gas-phase dissociative ionization e⁻ + B(SiMe3)Cl2 → BCl2⁺ + SiMe3 + 2 e⁻
functional: B2GP-PLYP-D3(BJ)//ωB97X-D3(BJ)
remark: not checked against measurements
thermochemical threshold energy at 0 K: 11.10 eV

gas-phase ion-pair formation e⁻ + BMe2(NHMe) → BMe2⁺ + NHMe⁻ + e⁻
functional: B2GP-PLYP-D3(BJ)//ωB97X-D3(BJ)
remark: not checked against measurements
thermochemical threshold energy at 0 K: 11.16 eV

the gas-phase dissociative electron attachment e⁻ + GeMe2(SiH3) → GeMe2 + SiH3⁻
functional: ωB97M-V//ωB97X-D3(BJ)
remark: not checked against measurements; a structure keeps a stray imaginary mode
thermochemical threshold energy at 0 K: 0.42 eV

electron-impact ion-pair formation from gas-phase SOBr giving SO⁺ and Br⁻
functional: B2GP-PLYP-D3(BJ)//ωB97X-D3(BJ)
remark: not checked against measurements
thermochemical threshold energy at 0 K: 8.78 eV

electron-impact ion-pair formation from gas-phase ScOCl giving ScCl⁺ and O⁻
functional: ωB97M-V//ωB97X-D3(BJ)
remark: not checked against measurements; unsure, as CCSD(T) disagrees
thermochemical threshold energy at 0 K: 11.90 eV

gas-phase dissociative electron attachment e⁻ + InMe(OMe) → In(OMe)⁻ + CH3
functional: r2SCAN-D4//ωB97X-D3(BJ)
remark: not checked against measurements
thermochemical threshold energy at 0 K: 0.35 eV

gas-phase dissociative electron attachment e⁻ + TaCl4(NHMe) → TaCl3(NHMe)⁻ + Cl
functional: ωB97M-V//ωB97X-D3(BJ)
remark: not checked against measurements; a ground state's spin is unsure; spin-contaminated
thermochemical threshold energy at 0 K: 2.44 eV

gas-phase DEA reaction VOBr3 + e⁻ → VOBr2 + Br⁻
functional: PBE0-D3(BJ)//ωB97X-D3(BJ)
remark: not checked against measurements
thermochemical threshold energy at 0 K: -0.65 eV

gas-phase dissociative electron attachment e⁻ + Hf(NMe2)2(OEt) → Hf(NMe2)(OEt)⁻ + NMe2
functional: ωB97M-V//ωB97X-D3(BJ)
remark: not checked against measurements
thermochemical threshold energy at 0 K: 3.61 eV

gas-phase dissociative electron attachment e⁻ + GeH2(NMe2) → GeH2⁻ + NMe2
functional: B2GP-PLYP-D3(BJ)//ωB97X-D3(BJ)
remark: not checked against measurements
thermochemical threshold energy at 0 K: 1.16 eV

gas-phase dissociative electron attachment e⁻ + Hf(NH2)(NMe2) → Hf(NH2) + NMe2⁻
functional: r2SCAN-D4//ωB97X-D3(BJ)
remark: not checked against measurements
thermochemical threshold energy at 0 K: 3.27 eV

gas-phase EI fragmentation pathway PH2(OH) + e⁻ → PH(OH) + H⁺ + 2e⁻
functional: r2SCAN-D4//ωB97X-D3(BJ)
remark: not checked against measurements
thermochemical threshold energy at 0 K: 16.71 eV

electron-induced cleavage of a free Mo(CO)4(PF3) molecule into neutral Mo(CO)4, the PF3⁺ fragment ion and 2 outgoing electrons
functional: r2SCAN-D4//ωB97X-D3(BJ)
remark: not checked against measurements
thermochemical threshold energy at 0 K: 12.54 eV

ion-pair dissociation of gaseous OsCl into Os⁺ and Cl⁻ by electron impact
functional: B2GP-PLYP-D3(BJ)//ωB97X-D3(BJ)
remark: not checked against measurements; includes a large, rough spin-orbit shift
thermochemical threshold energy at 0 K: 8.42 eV

gas-phase dissociative electron attachment e⁻ + SiH2(NHtBu)2 → SiH(NHtBu)2 + H⁻
functional: PBE0-D3(BJ)//ωB97X-D3(BJ)
remark: not checked against measurements
thermochemical threshold energy at 0 K: 3.17 eV

the gas-phase ion-pair formation e⁻ + InMe2(O2CH) → InMe2⁺ + O2CH⁻ + e⁻
functional: B2GP-PLYP-D3(BJ)//ωB97X-D3(BJ)
remark: not checked against measurements
thermochemical threshold energy at 0 K: 7.00 eV